bismuth niobium oxide BiNbO4 (C2/c) by DFT (r2SCAN) => bulk over shear modulus 1.69, longitudinal sound speed 5.23 km/s, transverse sound speed 3.01 km/s, mean sound speed 3.34 km/s, Debye temperature 413 K, minimum lattice thermal conductivity 1.1 W/(m K)
Ba2Ru2Si2C (C2/m) by DFT (r2SCAN) (remark: metallic, and in good metals electrons carry most of the heat) => bulk over shear modulus 1.78, longitudinal sound speed 4.41 km/s, transverse sound speed 2.50 km/s, mean sound speed 2.78 km/s, Debye temperature 293 K, minimum lattice thermal conductivity 0.66 W/(m K)
AlSb2Te2BrCl4 (C2/c) by r²SCAN with spin–orbit coupling => r2SCAN gap with the coupling 0.66 eV
intermetallic Fe4Ni3 (P6/mmm) by DFT (r2SCAN) => site moments (Ni) 0.76 μB